Simulation summary

crystal	space group	system	method	result
BiGd2N	P4/nmm	-	r2SCAN meta-GGA	heat of formation -1.43 eV/atom
Fe4Sc3Ge4	Immm	neutral vacant Fe site, Fe-rich	r2SCAN meta-GGA	energy of formation 0.71 eV